First-principles data

Sr2InTaO6 (space group Fm-3m) by r2SCAN → lowest optical phonon at the zone centre (negative if imaginary) -168.3 cm⁻¹
K2CdSiTe4 (space group I-42m) by WC → lowest optical phonon at the zone centre (negative if imaginary) 42.12 cm⁻¹
NiO3Zr (space group R-3, No. 148), biaxial ε_∥ = +0.5%, (10-10) plane by HSE06 → lowest optical phonon at the zone centre (negative if imaginary) 166.4 cm⁻¹
Ca3GaHg2 (space group P4/mmm, No. 123), lattice parameters set to Ca3Ag2Ga values by r2SCAN → lowest optical phonon at the zone centre (negative if imaginary) 51.00 cm⁻¹
MgN2Ta (space group R-3m, No. 166) by HISS → lowest optical phonon at the zone centre (negative if imaginary) 220.7 cm⁻¹
CoPd2Si6 (space group P-3m1, No. 164) by PET-OMat-S (machine-learned potential) (remark: doubtful: it relaxed to a cell whose proportions differ from the given one's by over 8%) → lowest optical phonon at the zone centre (negative if imaginary) 52.74 cm⁻¹
LaCuZnAl2 (space group I-4m2) by PET-MAD-S 1.6 (machine-learned potential) → lowest optical phonon at the zone centre (negative if imaginary) 43.09 cm⁻¹
Cu3Se2 (space group R32, No. 155) by PBEsol → lowest optical phonon at the zone centre (negative if imaginary) 100.5 cm⁻¹, resistivity from phonons at 300 K (in the basal plane) 126.6 μΩ cm, resistivity from phonons at 300 K (along c) 55.92 μΩ cm, electron-phonon coupling constant λ 0.594, electrons' mean free path at 300 K 1.837 nm
Pb2SnS2Se (space group P3m1) by LDA → lowest optical phonon at the zone centre (negative if imaginary) 42.39 cm⁻¹
LiRb2Sb (space group F-43m, No. 216) by optB88-vdW → lowest optical phonon at the zone centre (negative if imaginary) 69.41 cm⁻¹
BaBi2Hf (space group R-3m, No. 166), biaxial ε_∥ = -1%, (0001) plane by PET-OMat-S (machine-learned potential) → lowest optical phonon at the zone centre (negative if imaginary) 70.27 cm⁻¹
Ag2As2BaCa (space group P-3m1, No. 164), biaxial ε_∥ = +2%, (11-20) plane by PBEsol (remark: doubtful: differences from other cells or methods may come from unequal k-meshes, smearings or other settings) → lowest optical phonon at the zone centre (negative if imaginary) 31.43 cm⁻¹
CLaMgTi2 (space group P4/mmm, No. 123) by PET-OMat-S (machine-learned potential) → lowest optical phonon at the zone centre (negative if imaginary) 60.56 cm⁻¹
chalcopyrite AgGaS2 (space group I-42d, No. 122), biaxial ε_∥ = -3%, (110) plane by HSE06 → lowest optical phonon at the zone centre (negative if imaginary) 31.90 cm⁻¹
C2NbTi (space group R3m, No. 160) by PBEsol → lowest optical phonon at the zone centre (negative if imaginary) 201.7 cm⁻¹
BaLu2Se3 (space group P-3m1, No. 164) by MACE-MPA-0 (machine-learned potential) → lowest optical phonon at the zone centre (negative if imaginary) 60.92 cm⁻¹
KTaO3 (space group Pm-3m), +1.8% shear strain between [001] and [110] by PBEsol (remark: doubtful: two programs disagree under PBEsol) → lowest optical phonon at the zone centre (negative if imaginary) 36.36 cm⁻¹
CdHgS2 (space group I-42d, No. 122) by PBEsol → lowest optical phonon at the zone centre (negative if imaginary) 31.43 cm⁻¹
CdNa2SSnTe3 (space group Cm, No. 8), lattice parameters set to Na2ZnSnSTe3 values by PET-OMat-S (machine-learned potential) → lowest optical phonon at the zone centre (negative if imaginary) 25.90 cm⁻¹
tetragonal C2Y, under uniaxial strain of +2% in the [110] direction, other dimensions fixed by HSE06 → lowest optical phonon at the zone centre (negative if imaginary) 296.3 cm⁻¹
BiInPb2S5 (space group Cmc21, No. 36), lattice parameters set to Ba2BiInS5 values by HSE06 → lowest optical phonon at the zone centre (negative if imaginary) -40.29 cm⁻¹
OZn, biaxial ε_∥ = -1%, (10-10) plane by PBEsol → lowest optical phonon at the zone centre (negative if imaginary) 86.51 cm⁻¹
ScB4N5 (space group I-4m2) by HSE06 → lowest optical phonon at the zone centre (negative if imaginary) -97.84 cm⁻¹
AsIn4N3 (space group Pm, No. 6), lattice parameters set to In4N3P values by PBEsol → lowest optical phonon at the zone centre (negative if imaginary) 40.50 cm⁻¹
CdZnSeTe (space group I212121) by PBEsol → lowest optical phonon at the zone centre (negative if imaginary) 43.59 cm⁻¹
AlIn3P3Sb (space group R3m, No. 160) by GFN1-xTB (tight binding) → lowest optical phonon at the zone centre (negative if imaginary) -63.69 cm⁻¹
AsNb4P3 (space group Pmm2, No. 25), biaxially strained by -4.5% in the (001) plane, cell otherwise fixed by PET-MAD-S 1.6 (machine-learned potential) → lowest optical phonon at the zone centre (negative if imaginary) 82.64 cm⁻¹
Fe5Ga (space group C2/m, No. 12), +0.8% uniaxial strain parallel to [010] by PBEsol → lowest optical phonon at the zone centre (negative if imaginary) 132.1 cm⁻¹
AsCa2MgSb (space group Cmc21, No. 36), at 4 GPa by PBEsol → lowest optical phonon at the zone centre (negative if imaginary) 60.79 cm⁻¹
Hf2N3Ti (space group Immm, No. 71) by PBEsol → lowest optical phonon at the zone centre (negative if imaginary) 136.4 cm⁻¹
CsNaPdH2 (space group I4mm) by r2SCAN → lowest optical phonon at the zone centre (negative if imaginary) -25.59 cm⁻¹
Al2S2Se3Zn2 (space group P-3m1, No. 164) by LDA → lowest optical phonon at the zone centre (negative if imaginary) -49.26 cm⁻¹